Computed values

LiBeAlO3 (space group R3m) by HSE → calculated direct gap Eg^dir 8.81 eV
Na2S3 (space group Cm) by r²SCAN+rVV10 → calculated direct gap Eg^dir 2.05 eV
Y2Si3O3N4 (space group P-421m) by r²SCAN → calculated direct gap Eg^dir 3.94 eV
ordered Mg0.5Zn0.5Te (space group P3m1) by HSE → calculated direct gap Eg^dir 2.01 eV, calculated band gap including spin-orbit coupling 1.39 eV
MgHg2S3 (space group Imm2) by HSE → calculated direct gap Eg^dir 1.54 eV
scheelite-type NaIO4 (space group I41/a) by HSE → calculated direct gap Eg^dir 3.91 eV
Ga2Se3 (space group I-42d) by HSE → calculated direct gap Eg^dir 1.82 eV, calculated band gap including spin-orbit coupling 1.74 eV, calculated density 5.00 g/cm3, energy above the convex hull of competing phases 20 meV/atom; vs lab value: Ga2Se3 (phase not stated): band gap = 2.0 eV; Ga2Se3 (α, sphalerite, F-43m): smallest direct gap = 2.1 eV
Na3Au5S4 (space group Ccce) by HSE → calculated direct gap Eg^dir 2.98 eV
CsBaHfNbO6 (space group F-43m) by HSE → calculated direct gap Eg^dir 3.81 eV, calculated band gap including spin-orbit coupling 3.73 eV
LiGaGe2Si5As2 (space group P3m1) by HSE → calculated direct gap Eg^dir 0.16 eV
B-type Sm2O3 by HSE (remark: 4f levels left out) → calculated direct gap Eg^dir 5.41 eV; vs lab value: Sm2O3 (B-form, C2/m): optical gap = 5.04 eV (film, 298 K, UV absorption edge)
Nd3Sc2Ga3O12 (space group Ia-3d) by HSE (remark: 4f levels left out) → calculated direct gap Eg^dir 5.05 eV
PtSn3Se4S4 (space group R-3m) by HSE → calculated direct gap Eg^dir 1.48 eV
Ba3SiTe4Br2 (space group Cmc21) by HSE → calculated direct gap Eg^dir 2.51 eV, calculated band gap including spin-orbit coupling 2.29 eV
CaInF3 (space group R3m) by HSE → calculated direct gap Eg^dir 4.37 eV
NiPt2Se3 (space group P42/mbc) by HSE → calculated direct gap Eg^dir 1.17 eV, calculated density 9.97 g/cm3